{"formula": "RuCs2Cl2Br4", "sg": "I4/mmm, tetragonal", "case": "neutral Cl_{Br} center, periodic cell with 36 atoms", "xc": "r2SCAN meta-GGA", "total spin moment per cell [Bohr magnetons]": 8, "maximum local spin moment [Bohr magnetons]": 1.482}
{"formula": "VMo2Se6", "sg": "Cm, monoclinic", "case": "neutral Va_{Mo} center (site 2 of 2), periodic cell with 27 atoms", "xc": "HSE06 hybrid DFT", "remark": "doubtful: a missing or small moment may come from starting with too little spin, or none", "total spin moment per cell [Bohr magnetons]": 0.009, "maximum local spin moment [Bohr magnetons]": 0.022}
{"formula": "MoWSTe3", "sg": "P3m1, trigonal", "case": "P_{S} center (next to 3 Mo), substituted fraction x = 1/6", "xc": "r²SCAN+rVV10", "remark": "doubtful", "total spin moment per cell [Bohr magnetons]": 0.440, "maximum local spin moment [Bohr magnetons]": 0.099}
{"formula": "MoW3S5Te3", "sg": "P3m1, trigonal", "case": "Sc_{W} center (site 1 of 3), substituted fraction x = 1/9", "xc": "PBEsol+SOC", "remark": "doubtful", "total spin moment per cell [Bohr magnetons]": 0.035, "maximum local spin moment [Bohr magnetons]": 0.005}
{"formula": "RuBa2H6", "sg": "Fm-3m, cubic", "case": "neutral Vac_{Ru} center, periodic cell with 36 atoms", "xc": "LAK", "total spin moment per cell [Bohr magnetons]": 2, "maximum local spin moment [Bohr magnetons]": 0.598}
{"formula": "InHg2CsSe4", "sg": "I222, orthorhombic", "case": "As_{Se} center, substituted fraction x = 1/16", "xc": "DFT-LDA", "total spin moment per cell [Bohr magnetons]": 1, "maximum local spin moment [Bohr magnetons]": 0.849}
{"formula": "Fr2HCl", "sg": "R-3m, rhombohedral", "case": "Ba_{Fr} center, substituted fraction x = 1/14", "xc": "r2SCAN meta-GGA", "remark": "doubtful: the moment doesn't fit the electron count, so bands are partly filled on this k-mesh", "total spin moment per cell [Bohr magnetons]": 0.750, "maximum local spin moment [Bohr magnetons]": 0.016}
{"formula": "HfCaLi2F8", "sg": "I-4, tetragonal", "case": "neutral H_{i} center, periodic cell with 24 atoms", "xc": "DFT (PBEsol)", "total spin moment per cell [Bohr magnetons]": 1, "maximum local spin moment [Bohr magnetons]": 0.685}
{"formula": "IrFr4O4", "sg": "C2/m, monoclinic", "case": "neutral Vac_{O} center, periodic cell with 36 atoms", "xc": "mBEEF", "remark": "not the ground state", "total spin moment per cell [Bohr magnetons]": 10, "maximum local spin moment [Bohr magnetons]": 1.613}
{"formula": "Ga7P4As2Sb", "sg": "Cm, monoclinic", "case": "neutral Vac_{Ga} center (site 2 of 7), periodic cell with 42 atoms", "xc": "r2SCAN meta-GGA", "remark": "doubtful: the moment doesn't fit the electron count, so bands are partly filled on this k-mesh", "total spin moment per cell [Bohr magnetons]": 2, "maximum local spin moment [Bohr magnetons]": 0.354}
{"formula": "half-Heusler TiPtGe", "sg": "F-43m", "case": "Ir substituting for Ge, 1 in 8", "xc": "PBEsol+SOC", "remark": "doubtful: the moment doesn't fit the electron count, so bands are partly filled on this k-mesh", "total spin moment per cell [Bohr magnetons]": 0.544, "maximum local spin moment [Bohr magnetons]": 0.195, "largest absolute orbital contribution to an atom's magnetic moment [Bohr magnetons]": 0.080}
{"formula": "OsLiF6", "sg": "R-3, rhombohedral", "case": "Cl_{F} center, 16.7% Cl doping", "xc": "r2SCAN meta-GGA", "total spin moment per cell [Bohr magnetons]": 3, "maximum local spin moment [Bohr magnetons]": 1.625}